Computed values

Crystal; Space group; Case; Method; Electron band mass [m_0]
2H-molybdenum(IV) telluride; P6₃/mmc; -; r²SCAN+rVV10; 0.51
GeBiSbTe₄; R3m; atomically thin sheet, 1 monolayer; rev-vdW-DF2; 0.09
arsenic(III) selenide; C2/m; atomically thin sheet, 1 monolayer; GLLB-SC; 0.13
In2SeS; Cm; sheet, 1 layer; PBE+D3(BJ); 0.22